{"compound": "silicon", "space_group": "Fd-3m", "system": "argon interstitial at the 90° Shockley partial, Burgers vector 1/6⟨112⟩, line along ⟨110⟩, glide plane (111), core structure: glide set, with the double-period reconstruction, one defect per 15.4 Å of line", "method": "DFT-r2SCAN", "d_min(Ar–X) in bulk, X = any neighboring atom, charge state 0 [Å]": 2.55, "Löwdin charge of Ar in the bulk, charge state 0 [e]": 0.30, "relaxation volume in the bulk, charge state 0 [Å³]": 25.0}